monoclinic IrCuS₄ in #10
functional: PET-MAD-S 1.6 (machine-learned potential)
formation energy per atom: -0.34 eV per atom

triclinic CaAuF₅ in #2
functional: DFT (PBEsol)
lowest zone-center optical phonon frequency (negative if imaginary): 65.98 cm-1
average ε∞: 2.320
n∞ (orientational average): 1.523

tetragonal AlGeTaO₆ in #102
functional: DFT (r2SCAN)
hole effective mass mh* harmonically averaged over directions: 1.623 m_e
G_VRH: 140.3 GPa
Young's modulus E in the Hill approximation: 353.7 GPa
single-crystal elastic constant C11: 336.0 GPa
single-crystal elastic constant C12: 199.6 GPa

gamma-selenious anhydride, +5.4% shear strain between [001] and [100]
functional: r2SCAN+D3(BJ)
remark: doubtful: the differences between the cells may be largely numerical noise or rounding
electron effective mass: 0.88 m_e

tetragonal AgNi₂AlTe₄ in #121
functional: DFT (PBEsol)
remark: without LO-TO splitting
maximum zone-center phonon frequency (no LO-TO splitting): 303 cm-1

tetragonal magnesium boronitride in #123, +1% biaxial strain in the (001) plane
functional: DFT (r2SCAN)
calculated band-gap energy: 0.54 eV

monoclinic ZrPtNi₃Pd in #8, Cm order with 33% unlike pairs
functional: BEEF-vdW
remark: doubtful: it includes the strain energy of another functional's geometry
relative energy vs. R3m ordering: 7.088 meV atom⁻¹

rhombohedral Ti₅Al₂CN₂ in #166
functional: DFT (PBEsol)
formation energy per atom: -1.21 eV per atom

Cu6ZnO8 in Fm-3m, -1.5% uniaxial strain along [111]
functional: DFT (PBEsol)
V/N: 12.1 Å³ per atom

monoclinic Cu₂SiSe₃ in #9
functional: PET-OMAD-S (machine-learned potential)
relative energy vs. Imm2 ordering: -2.313 meV atom⁻¹

SiN2 in Pa-3, +2.4% biaxial strain in the (001) plane
functional: hybrid DFT (HSE06)
electron effective mass: 0.57 m_e

monoclinic Pb₂CdSn₃S₆ in #12, -1% uniaxial strain along [100]
functional: DFT (PBEsol)
a: 17.55 Å
length of lattice vector b: 4.092 Å
cell parameter along the c axis: 8.169 Å
mass per unit volume: 6.243 g/cm^3
average nearest-neighbour interatomic distance: 2.734 Å
shortest S–neighbor distance in the first coordination shell: 2.606 Å

Ag2HgGeS2Te2 in Ama2
functional: DFT (PBEsol)
relative energy vs. Fmm2 ordering: 7.304 meV atom⁻¹

tetragonal FeIn₃ in #136
functional: hybrid DFT (HSE06)
remark: doubtful: a missing or small moment may come from starting with too little spin, or none
lowest zone-center optical phonon frequency (negative if imaginary): 49.10 cm-1

rhombohedral B₅PAs₃Sb in #160, +1% biaxial strain in the (10-10) plane
functional: MACE-MPA-0 (machine-learned potential)
V/N: 14.5 Å³ per atom

cubic carbon diselenide in #205, at 3 GPa
functional: rVV10
ΔH relative to P42/mnm: -16.00 meV atom⁻¹

orthorhombic K₂SnAs₂ in #72
functional: hybrid DFT (HSE06)
a: 7.311 Å
length of lattice vector b: 13.47 Å
cell parameter along the c axis: 6.948 Å
mass per unit volume: 3.365 g/cm^3
average nearest-neighbour interatomic distance: 2.930 Å
shortest K–neighbor distance in the first coordination shell: 3.381 Å

monoclinic PdNb₂O₆ in #12, on the lattice of CuNb2O6
functional: hybrid DFT (HSE06)
remark: doubtful: a missing or small moment may come from starting with too little spin, or none
calculated lowest direct band-gap energy E_dir: 2.039 eV

Ca2RhPt3 in R-3m
functional: hybrid DFT (HSE06)
calculated band-gap energy: 0.00 eV

rhombohedral MgGa₂SnO₆ in #146
functional: r2SCAN0
calculated lowest direct band-gap energy E_dir: 5.624 eV
median optical excitation energy: 12.88 eV

rhombohedral BiNi₂GaO₆ in #146
functional: SCAN+rVV10
remark: doubtful
maximum atom-resolved spin moment: 1.495 μB

β-stannous sulfide in #63, +2% biaxial strain in the (001) plane
functional: PET-OMAD-S (machine-learned potential)
energy difference ΔE with respect to the unstrained lattice: 3.541 meV atom⁻¹
⟨σ∥⟩ (tension positive): 1.188 GPa

rhombohedral Al₆N₅As in #146, +1% biaxial strain in the (0001) plane, other dimensions held
functional: TASK
electron effective mass: 0.28 m_e

KLiCrO4 in I-4
functional: HSE03
calculated band-gap energy: 4.30 eV